Relaxed structures from a DFT study of Cu on Zn's site at the threading mixed (a+c) dislocation in ZnO (P63mc)

They can include metastable forms and reference structures, such as a clean host or a free molecule. Learned potentials proposed many of the starting structures, and made any amorphous part.

The defect in the dipole's cell (CuO336Zn335, net moment 1 μB), relaxed in r2SCAN:
672
Lattice="19.4025 -19.5811 2.2742 19.1206 19.5811 -3.3933 0 0 10.4225" pbc="T T T"
O 21.898 9.309 -1.957
O 17.104 12.106 -2.012
O 23.555 12.136 -1.986
O 15.603 14.988 -1.968
O 20.347 12.112 -1.928
Zn 28.359 7.501 -1.759
O 18.89 14.923 -1.827
O 22.131 14.937 -1.818
Zn 13.817 10.281 -1.658
Zn 26.732 10.263 -1.606
O 17.645 17.728 -1.621
O 20.86 17.725 -1.61
Zn 15.41 7.35 -1.51
Zn 15.461 13.073 -1.466
Zn 26.885 4.751 -1.356
Zn 25.157 7.496 -1.418
Zn 17.02 10.212 -1.425
Zn 23.515 10.271 -1.384
Zn 25.183 13.07 -1.4
Zn 18.691 7.421 -1.307
Zn 21.948 7.466 -1.275
Zn 20.277 10.236 -1.327
Zn 18.711 13.024 -1.302
Zn 21.958 13.05 -1.282
Zn 17.241 15.826 -1.195
Zn 20.512 4.671 -1.098
Zn 23.731 4.695 -1.138
Zn 20.509 15.832 -1.131
Zn 35.712 0.893 -0.989
Zn 32.477 1.243 -0.96
Zn 28.889 2.087 -1.036
Zn 25.739 1.937 -0.9
Zn 19.256 18.622 -0.9
Zn 19.358 1.905 -0.814
Zn 22.553 1.911 -0.823
O 32.961 4.844 -0.662
Zn 21.336 -0.887 -0.477
Zn 24.525 -0.872 -0.502
Zn 27.7 -0.808 -0.522
O 8.446 1.942 -0.514
O 11.652 1.885 -0.528
Zn 34.588 3.738 -0.435
O 7.21 4.708 -0.283
Zn 26.642 -3.647 -0.167
Zn 13.011 0.559 -0.213
O 31.716 -4.427 -0.134
O 10.545 4.623 -0.121
O 9.024 7.476 -0.076
Zn 3.632 0.922 0.027
Zn 6.838 0.937 0.012
Zn 10.024 0.881 0.002
O 29.838 4.828 0.03
Zn 29.989 -3.382 0.112
O 10.696 10.31 0.07
Zn 28.42 -6.38 0.167
Zn 17.046 -3.741 0.157
Zn 5.574 3.737 0.246
O 12.303 7.378 0.175
O 28.252 7.563 0.207
Zn 8.825 3.716 0.31
O 13.876 10.283 0.338
Zn 31.582 4.198 0.411
O 13.954 4.4 0.358
Zn 7.357 6.543 0.441
O 26.658 10.313 0.363
Zn 31.625 -6.331 0.473
Zn 12.121 3.572 0.52
O 15.472 7.352 0.489
O 15.517 13.102 0.525
O 12.351 -4.725 0.647
O 33.84 -1.743 0.635
O 26.849 4.725 0.611
Zn 10.589 6.467 0.61
Zn 29.926 6.688 0.637
O 25.115 7.499 0.55
O 17.059 10.227 0.564
O 23.481 10.295 0.59
O 25.122 13.127 0.573
Zn 15.592 -6.575 0.696
O 18.718 7.406 0.68
O 21.946 7.454 0.701
O 20.28 10.25 0.653
O 18.725 13.06 0.681
O 21.933 13.091 0.696
O 10.748 -7.484 0.811
Zn 33.32 -3.651 0.849
O 30.727 -1.502 0.837
O 17.25 4.547 0.782
O 23.74 4.657 0.836
Zn 12.231 9.273 0.802
Zn 28.33 9.412 0.828
O 17.273 15.888 0.796
O 29.021 1.99 0.944
O 20.532 4.625 0.887
Zn 13.822 6.322 0.943
O 20.493 15.89 0.853
Zn 14.015 -9.347 0.952
O 35.712 0.991 0.995
O 32.453 1.198 1.034
Zn 13.82 12.171 0.968
Zn 14.056 -3.927 1.051
O 25.814 1.872 1.085
Zn 26.77 6.616 1.095
Zn 15.406 9.254 1.077
Zn 25.121 9.367 1.136
O 19.221 18.691 1.08
O 7.593 -7.459 1.193
Zn 12.43 -6.587 1.23
O 9.298 -4.682 1.217
O 16.173 1.718 1.19
O 19.386 1.831 1.172
O 22.599 1.853 1.161
Zn 28.483 3.864 1.163
Zn 17.076 12.098 1.208
Zn 15.582 14.94 1.242
Zn 17.077 6.468 1.26
Zn 23.576 6.55 1.329
Zn 18.659 9.298 1.254
Zn 21.908 9.334 1.278
Zn 20.336 12.11 1.303
Zn 23.564 12.143 1.252
Zn 10.821 -9.335 1.411
Zn 35.466 -0.942 1.387
Zn 15.581 3.623 1.362
Zn 20.345 6.527 1.38
Zn 18.875 14.893 1.395
Zn 22.117 14.917 1.414
O 6.197 -4.627 1.474
O 11.331 -1.946 1.522
O 21.371 -0.957 1.507
O 24.597 -0.941 1.479
O 27.834 -0.878 1.467
Zn 32.362 -0.775 1.522
Zn 25.362 3.753 1.481
O 34.49 3.813 1.523
O 14.931 -1.374 1.562
O 18.139 -1.02 1.567
Zn 18.9 3.725 1.561
Zn 22.16 3.74 1.587
Zn 17.618 17.669 1.602
Zn 20.835 17.686 1.618
Zn 9.253 -6.567 1.71
O 8.161 -1.817 1.66
O 12.969 0.588 1.743
Zn 10.95 -3.835 1.77
O 23.38 -3.741 1.793
O 26.656 -3.732 1.831
O 4.953 -1.825 1.751
Zn 27.485 1.03 1.78
Zn 30.762 1.83 1.833
Zn 34.144 1.89 1.786
O 20.156 -3.753 1.872
Zn 17.831 0.906 1.933
Zn 21.01 0.948 1.905
Zn 24.232 0.962 1.867
O 20.119 -14.891 2.04
O 23.341 -14.88 1.961
O 21.917 -6.537 2.046
O 25.163 -6.518 2.026
O 3.653 0.967 2.009
O 6.865 0.989 1.992
O 10.042 0.956 1.974
O 21.894 -12.11 2.121
O 25.141 -12.092 2.09
O 23.573 -9.315 2.112
O 16.982 -3.877 2.118
Zn 7.822 -3.707 2.092
Zn 14.854 0.635 2.112
O 20.346 -9.337 2.221
O 26.833 -9.298 2.153
O 18.709 -6.581 2.238
O 28.43 -6.49 2.155
O 30.024 -3.76 2.199
Zn 4.623 -3.713 2.23
Cu 29.432 -1.882 2.2
Zn 23.003 -1.84 2.218
Zn 26.244 -1.814 2.186
O 31.381 3.743 2.236
O 5.596 3.784 2.232
Zn 19.819 -18.691 2.338
O 16.964 -14.838 2.255
O 18.689 -12.093 2.298
Zn 19.79 -1.852 2.281
Zn 13.054 -1.454 2.345
Zn 9.824 -0.97 2.348
O 8.867 3.783 2.301
Zn 16.597 -1.967 2.379
Zn 6.578 -0.915 2.43
O 7.378 6.58 2.424
Zn 21.753 -15.878 2.547
O 17.132 -9.314 2.496
O 31.706 -6.379 2.477
Zn 21.794 -4.633 2.536
Zn 25.021 -4.603 2.513
Zn 3.35 -0.931 2.476
O 12.203 3.675 2.524
O 15.512 -12.044 2.632
Zn 28.287 -4.569 2.643
Zn 33.095 4.646 2.623
O 10.631 6.503 2.598
O 29.86 6.553 2.602
Zn 18.57 -15.909 2.67
Zn 23.531 -13.054 2.685
Zn 25.203 -10.229 2.744
Zn 23.555 -7.429 2.689
Zn 26.788 -7.403 2.732
O 15.501 -6.537 2.661
Zn 18.651 -4.682 2.718
Zn 11.728 1.741 2.69
Zn 2.048 1.854 2.731
Zn 5.265 1.886 2.705
Zn 8.482 1.876 2.717
Zn 20.323 -13.078 2.783
Zn 21.989 -10.26 2.783
Zn 28.437 -10.226 2.847
Zn 20.366 -7.464 2.806
O 12.274 9.278 2.799
O 28.265 9.336 2.794
O 13.93 -9.294 2.919
Zn 30.037 -7.36 2.931
O 13.856 -3.662 2.905
O 33.434 -3.591 2.863
Zn 7.225 4.678 2.941
O 13.877 6.321 2.947
Zn 17.156 -13.048 3.037
Zn 18.79 -10.255 2.976
O 13.866 12.179 2.969
O 12.32 -12.031 3.129
Zn 17.182 -7.452 3.103
Zn 31.654 -4.466 3.08
O 28.38 3.72 3.135
Zn 10.526 4.581 3.09
O 26.705 6.532 3.064
Zn 9 7.472 3.143
O 15.446 9.24 3.073
O 25.084 9.326 3.106
O 12.34 -6.498 3.199
Zn 15.518 -4.647 3.207
O 17.111 6.43 3.249
O 18.677 9.279 3.238
O 17.105 12.106 3.2
O 23.555 12.136 3.225
O 15.608 14.993 3.245
Zn 15.614 -10.215 3.329
Zn 30.047 4.744 3.313
O 23.539 6.494 3.304
O 21.898 9.308 3.254
Zn 10.652 10.323 3.28
O 20.348 12.112 3.284
O 10.736 -9.267 3.379
O 35.435 -0.86 3.367
O 15.644 3.545 3.369
O 20.342 6.483 3.361
Zn 12.237 7.372 3.384
O 18.892 14.923 3.384
O 22.131 14.937 3.393
Zn 14.028 -12.921 3.498
O 32.349 -0.654 3.478
O 25.29 3.672 3.455
Zn 13.838 4.401 3.539
Zn 28.361 7.505 3.458
Zn 14.016 -7.45 3.566
O 18.906 3.659 3.551
O 22.124 3.67 3.568
Zn 13.818 10.276 3.558
Zn 26.731 10.264 3.607
O 17.638 17.732 3.588
O 20.858 17.725 3.601
O 9.167 -6.493 3.679
O 10.81 -3.699 3.735
O 30.577 1.325 3.709
Zn 15.41 7.349 3.703
Zn 15.464 13.074 3.746
Zn 12.416 -10.187 3.781
Zn 33.794 -1.874 3.838
O 24.134 0.873 3.847
O 27.335 0.937 3.762
O 34.168 2.052 3.764
Zn 25.157 7.495 3.793
Zn 17.022 10.212 3.788
Zn 23.515 10.27 3.828
Zn 25.183 13.07 3.812
Zn 12.52 -4.663 3.897
O 17.783 0.832 3.91
O 20.948 0.869 3.884
Zn 26.89 4.749 3.851
Zn 18.691 7.421 3.905
Zn 21.949 7.465 3.936
Zn 20.278 10.236 3.885
Zn 18.713 13.024 3.909
Zn 21.959 13.05 3.93
Zn 17.209 4.603 3.991
Zn 17.248 15.828 4.021
Zn 10.845 -7.433 4.058
O 7.734 -3.626 4.065
O 29.206 -1.929 4.137
O 14.773 0.58 4.072
Zn 20.512 4.669 4.113
Zn 23.733 4.693 4.072
Zn 20.512 15.833 4.082
O 4.57 -3.648 4.208
O 22.916 -1.92 4.197
O 26.094 -1.926 4.162
Zn 35.714 0.896 4.221
Zn 32.513 1.196 4.241
Zn 28.863 2.096 4.188
O 19.828 -18.633 4.322
O 19.721 -1.932 4.26
O 12.965 -1.321 4.309
O 9.733 -0.877 4.335
Zn 25.729 1.933 4.311
Zn 19.255 18.623 4.311
Zn 7.631 -7.438 4.439
O 16.592 -2.098 4.357
O 6.507 -0.84 4.411
Zn 30.57 -0.589 4.356
Zn 16.153 1.854 4.4
Zn 19.356 1.904 4.396
Zn 22.55 1.906 4.386
O 21.756 -15.83 4.528
Zn 9.331 -4.707 4.465
O 21.722 -4.687 4.513
O 24.973 -4.66 4.498
O 3.299 -0.866 4.456
O 18.546 -15.845 4.647
O 28.266 -4.623 4.644
Zn 27.639 -0.815 4.634
O 32.882 4.738 4.565
O 23.528 -13.019 4.663
O 25.203 -10.216 4.726
O 23.524 -7.446 4.667
O 26.796 -7.417 4.722
O 18.546 -4.751 4.686
Zn 6.193 -4.643 4.714
Zn 21.331 -0.888 4.732
Zn 24.52 -0.886 4.702
O 2.004 1.914 4.711
O 5.223 1.944 4.685
O 8.446 1.944 4.698
O 11.651 1.886 4.683
O 20.293 -13.042 4.758
O 21.957 -10.247 4.758
O 28.466 -10.213 4.837
O 20.297 -7.485 4.777
Zn 11.249 -2.067 4.763
Zn 14.896 -1.297 4.792
Zn 18.114 -0.911 4.789
Zn 34.569 3.703 4.785
O 18.726 -10.257 4.946
O 30.082 -7.361 4.936
Zn 8.123 -1.867 4.89
O 7.209 4.71 4.928
O 17.085 -13.027 5.005
Zn 23.348 -3.681 5.022
Zn 4.924 -1.86 4.981
Zn 13.01 0.56 4.998
Zn 18.239 -17.748 5.086
O 17.08 -7.504 5.07
O 31.728 -4.433 5.095
Zn 20.151 -3.676 5.105
Zn 26.589 -3.65 5.067
O 10.545 4.625 5.091
O 9.023 7.481 5.136
Zn 23.378 -14.913 5.195
O 15.355 -4.764 5.162
Zn 29.876 -3.618 5.206
Zn 3.633 0.924 5.238
Zn 6.837 0.939 5.224
Zn 10.023 0.882 5.213
Zn 20.178 -14.935 5.278
Zn 25.148 -12.095 5.322
O 15.514 -10.269 5.295
Zn 23.581 -9.293 5.346
Zn 21.922 -6.489 5.281
Zn 25.144 -6.476 5.251
O 29.907 4.753 5.27
O 10.694 10.321 5.277
Zn 21.929 -12.118 5.359
Zn 26.815 -9.277 5.384
Zn 28.379 -6.44 5.407
Zn 17.041 -3.741 5.369
O 12.302 7.384 5.387
O 28.278 7.533 5.423
Zn 17.041 -14.924 5.495
O 13.896 -13.051 5.458
Zn 18.748 -12.123 5.541
Zn 20.379 -9.32 5.463
O 13.904 -7.51 5.531
Zn 18.744 -6.533 5.484
Zn 5.573 3.738 5.458
Zn 8.825 3.718 5.521
O 13.953 4.403 5.569
O 13.869 10.3 5.552
O 26.668 10.302 5.575
O 12.325 -10.257 5.746
Zn 17.191 -9.338 5.744
Zn 31.628 -6.35 5.694
Zn 12.12 3.574 5.731
Zn 31.588 3.908 5.693
Zn 7.357 6.545 5.653
O 15.47 7.358 5.701
O 15.508 13.111 5.734
O 33.821 -1.728 5.835
O 26.857 4.721 5.818
Zn 10.589 6.47 5.821
Zn 29.95 6.626 5.846
O 25.121 7.497 5.761
O 17.055 10.232 5.775
O 23.484 10.294 5.801
O 25.125 13.122 5.785
Zn 15.586 -12.126 5.893
Zn 15.589 -6.573 5.908
O 12.352 -4.724 5.859
O 18.717 7.408 5.891
O 21.946 7.456 5.912
O 20.279 10.25 5.865
O 18.721 13.06 5.892
O 21.932 13.09 5.907
O 10.748 -7.485 6.022
O 17.247 4.549 5.993
O 23.738 4.661 6.046
Zn 12.228 9.281 6.015
Zn 28.338 9.389 6.035
O 17.264 15.888 6.01
Zn 33.336 -3.655 6.076
O 20.529 4.628 6.098
O 20.49 15.889 6.065
Zn 14.014 -9.347 6.166
O 35.712 1.009 6.211
O 32.521 1.387 6.197
O 28.945 1.981 6.152
Zn 13.821 6.326 6.154
Zn 13.802 12.195 6.179
Zn 14.056 -3.921 6.266
O 30.596 -0.578 6.308
O 25.772 1.878 6.291
Zn 26.776 6.611 6.303
Zn 15.4 9.263 6.287
Zn 25.124 9.365 6.348
O 19.225 18.69 6.29
Zn 12.429 -12.097 6.37
O 7.593 -7.458 6.405
Zn 12.43 -6.586 6.442
O 9.298 -4.683 6.429
O 16.169 1.718 6.401
O 19.377 1.832 6.383
O 22.58 1.855 6.369
Zn 28.488 3.855 6.387
Zn 17.068 12.105 6.419
Zn 17.074 6.472 6.47
Zn 23.578 6.553 6.54
Zn 18.656 9.301 6.465
Zn 21.907 9.336 6.489
Zn 20.333 12.111 6.514
Zn 23.564 12.142 6.464
Zn 15.56 14.949 6.455
Zn 10.825 -9.335 6.625
O 27.66 -0.879 6.589
Zn 35.472 -0.927 6.596
Zn 15.579 3.624 6.574
Zn 20.344 6.529 6.591
Zn 18.868 14.893 6.608
Zn 22.115 14.916 6.626
O 6.197 -4.626 6.686
O 11.329 -1.945 6.734
O 21.351 -0.958 6.717
O 24.553 -0.944 6.685
Zn 32.472 -0.657 6.713
Zn 25.361 3.761 6.694
O 34.512 3.862 6.743
O 14.926 -1.379 6.772
O 18.129 -1.022 6.779
Zn 18.898 3.727 6.772
Zn 22.158 3.743 6.797
Zn 17.626 17.667 6.817
Zn 20.837 17.685 6.83
Zn 9.254 -6.567 6.922
O 8.16 -1.817 6.871
Zn 10.95 -3.835 6.982
O 23.375 -3.746 7.008
O 4.952 -1.824 6.962
O 12.967 0.587 6.954
Zn 27.423 1.024 7.001
Zn 30.648 1.43 6.968
Zn 34.179 1.949 7.045
O 18.197 -17.673 7.065
O 20.151 -3.758 7.085
O 26.654 -3.72 7.065
Zn 17.825 0.904 7.145
Zn 20.997 0.947 7.118
Zn 24.204 0.959 7.078
O 23.339 -14.878 7.174
O 25.161 -6.522 7.233
O 29.988 -3.655 7.201
Zn 29.335 -1.731 7.236
O 3.654 0.968 7.22
O 6.865 0.99 7.204
O 10.041 0.957 7.186
O 20.111 -14.892 7.252
O 21.889 -12.112 7.333
O 25.141 -12.088 7.304
O 23.571 -9.316 7.324
O 21.913 -6.543 7.257
O 16.977 -3.881 7.331
Zn 7.822 -3.707 7.304
Zn 14.852 0.633 7.322
O 20.338 -9.344 7.433
O 26.836 -9.284 7.371
O 28.431 -6.443 7.394
Zn 4.623 -3.713 7.442
Zn 22.974 -1.847 7.433
Zn 26.175 -1.82 7.446
O 5.597 3.785 7.443
O 16.935 -14.855 7.462
O 18.673 -12.104 7.509
O 18.702 -6.591 7.451
Zn 19.776 -1.857 7.494
O 8.867 3.784 7.512
Zn 19.822 -18.69 7.55
Zn 16.59 -1.971 7.593
Zn 13.05 -1.452 7.557
Zn 9.822 -0.969 7.56
Zn 6.577 -0.915 7.641
O 31.397 3.687 7.556
O 7.38 6.583 7.636
O 17.116 -9.333 7.71
O 31.684 -6.337 7.692
Zn 21.789 -4.64 7.75
Zn 25.02 -4.611 7.723
Zn 3.349 -0.931 7.686
O 12.203 3.675 7.735
Zn 21.749 -15.876 7.758
Zn 33.063 4.674 7.81
O 10.631 6.504 7.809
O 29.858 6.55 7.813
Zn 18.559 -15.907 7.879
Zn 23.529 -13.051 7.896
O 15.476 -12.087 7.856
Zn 23.554 -7.43 7.901
O 15.497 -6.546 7.872
Zn 18.646 -4.69 7.929
Zn 28.333 -4.5 7.889
Zn 11.727 1.742 7.901
Zn 2.05 1.856 7.943
Zn 5.265 1.888 7.916
Zn 8.481 1.877 7.929
Zn 20.316 -13.078 7.993
Zn 21.986 -10.261 7.994
Zn 25.205 -10.223 7.957
Zn 20.361 -7.47 8.017
Zn 26.793 -7.385 7.95
O 12.273 9.278 8.01
O 28.264 9.334 8.002
Zn 28.438 -10.222 8.059
O 13.923 -9.306 8.131
Zn 30.032 -7.353 8.145
O 13.856 -3.667 8.121
O 33.407 -3.577 8.076
Zn 17.141 -13.064 8.248
Zn 18.782 -10.264 8.186
Zn 7.226 4.68 8.152
O 13.877 6.321 8.158
O 13.865 12.181 8.177
O 12.315 -12.05 8.333
Zn 17.174 -7.468 8.313
Zn 31.583 -4.408 8.262
Zn 10.526 4.582 8.301
O 26.702 6.531 8.273
O 15.445 9.24 8.283
O 25.083 9.326 8.317
O 12.339 -6.504 8.411
Zn 15.515 -4.657 8.42
O 28.361 3.706 8.357
Zn 9 7.477 8.354
O 18.677 9.28 8.449
Zn 15.596 -10.25 8.537
Zn 30.035 4.719 8.484
O 17.111 6.43 8.46
O 23.538 6.496 8.515
Zn 10.653 10.329 8.496
O 10.739 -9.278 8.592
O 35.455 -0.857 8.57
O 15.644 3.545 8.581
O 20.341 6.484 8.571
Zn 12.237 7.373 8.595
Zn 13.984 -13.014 8.694
O 32.433 -0.605 8.662
O 25.287 3.675 8.669
Zn 13.839 4.401 8.75
Zn 14.012 -7.463 8.778
O 18.906 3.659 8.763
O 22.123 3.672 8.779
O 9.168 -6.497 8.89
O 10.81 -3.701 8.946
O 30.568 1.256 8.935
Zn 12.414 -10.213 8.995
O 27.342 0.938 8.99
O 34.159 2.07 9.026
Zn 12.517 -4.669 9.108
Zn 33.812 -1.867 9.071
O 17.785 0.833 9.123
O 20.952 0.871 9.098
O 24.138 0.881 9.062
O 29.16 -1.843 9.16
Zn 17.209 4.603 9.202
Zn 10.845 -7.443 9.268
O 7.734 -3.629 9.276
O 14.774 0.579 9.283
O 4.57 -3.651 9.42
O 22.927 -1.915 9.413
O 26.12 -1.895 9.425
O 19.831 -18.632 9.533
O 19.727 -1.93 9.473
O 12.966 -1.322 9.521
O 9.734 -0.879 9.547
Zn 30.631 -0.661 9.502
Zn 7.634 -7.447 9.65
O 16.595 -2.096 9.57
O 6.508 -0.841 9.622
Zn 16.154 1.854 9.611
O 21.761 -15.829 9.738
Zn 9.331 -4.711 9.676
O 21.738 -4.681 9.725
O 25.007 -4.648 9.708
O 3.301 -0.867 9.666
O 18.553 -15.837 9.855
O 23.535 -13.014 9.875
O 25.215 -10.202 9.938
O 23.538 -7.436 9.879
O 26.823 -7.382 9.937
O 18.554 -4.747 9.897
Zn 6.193 -4.647 9.925
O 28.396 -4.524 9.894
O 2.003 1.913 9.922
O 5.223 1.942 9.896
O 20.3 -13.037 9.968
O 21.965 -10.241 9.969
O 28.469 -10.208 10.048
O 20.306 -7.479 9.987
Zn 11.25 -2.069 9.975
Zn 14.898 -1.297 10.005
Zn 18.118 -0.91 10.001
O 30.093 -7.364 10.143
Zn 8.124 -1.869 10.101
O 17.099 -13.007 10.214
O 18.735 -10.247 10.155
Zn 23.37 -3.679 10.23
Zn 4.926 -1.862 10.192
Zn 18.247 -17.74 10.296
O 17.087 -7.498 10.279
Zn 20.161 -3.675 10.315
Zn 23.382 -14.908 10.405
O 15.36 -4.765 10.374
Zn 20.185 -14.93 10.489
Zn 25.153 -12.085 10.531
O 15.52 -10.255 10.502
Zn 21.931 -6.485 10.493
Zn 25.157 -6.464 10.468
Zn 21.935 -12.113 10.57
Zn 23.588 -9.285 10.557
Zn 26.828 -9.252 10.59
Zn 17.063 -14.898 10.711
O 13.898 -13.024 10.658
Zn 20.387 -9.313 10.674
O 13.906 -7.508 10.743
Zn 18.75 -6.529 10.694
Zn 18.759 -12.111 10.753
O 12.326 -10.256 10.961
Zn 17.197 -9.333 10.951
Zn 15.587 -12.116 11.089
Zn 12.424 -12.099 11.583
O 18.194 -17.671 12.275
